PrIr2B2 (space group Fddd) was studied in r2SCAN (remark: 4f moments left out), where its net magnetic moment equals 0.00 μB per atom. a tetragonal ordered Cd0.5Zn0.5Te(102) slab (space group #122) was studied in the study of adsorption in HSE06 (starting from r2SCAN's structures), where its adsorption energy of H by HSE06 equals 1.71 eV. monoclinic Ca15Cu16CoO32 (space group #12) was studied in r2SCAN+U, where its largest atomic moment equals 2.70 μB, its magnetisation equals 0.05 T and its lead of parallel spins over the best other order equals -39 meV per magnetic atom. Within r2SCAN+rVV10, rucklidgeite (PbBi2Te4) (space group #166) is found to have a density of 7.78 g/cm³, an energy above competing phases of -2 meV/atom and a cohesive energy of 2.94 eV/atom. Experiment gives it a density of 7.92 g/cm³ (trigonal).